First-principles data

gaseous Ir(OAc)3, name: tris(acetato)iridium | ωB97M-V//ωB97X-D3(BJ) | contribution of iridium 5d atomic orbitals to the molecular orbital holding the excess electron in the relaxed anion 81 % | contribution of oxygen 2p atomic orbitals to the molecular orbital holding the excess electron in the relaxed anion 13 % | RMS radius of the excess-electron orbital in the relaxed anion 1.4 Å
clean molybdenum (110) surface, reaction Mo(NtBu)2(NMe2)2 → Mo(NtBu)(NMe2)2* + NtBu* (Mo(NtBu)2(NMe2)2 = bis(tert-butylimido)bis(dimethylamido)molybdenum) at a full inhibitor layer of acetylacetone (enol) (bound by Hacac → C5H7O2* + ½ H2; 3.3 per nm²), 1.54 nm² cell, gas at 10 Pa | transition-state theory on optB88-vdW//r2SCAN+rVV10 (remark: not checked against measurements; from a constrained structure, not a true saddle; its electronic state is in doubt; the final products' energy is unknown; the inhibitors move aside, over an unknown barrier; with estimated vibrations) | log10 of the net rate per site in s⁻¹ at 150 °C, ignoring competing reactions -72.4 | log10 of the net rate per site in s⁻¹ at 250 °C, ignoring competing reactions -59.8 | log10 of the net rate per site in s⁻¹ at 350 °C, ignoring competing reactions -51.2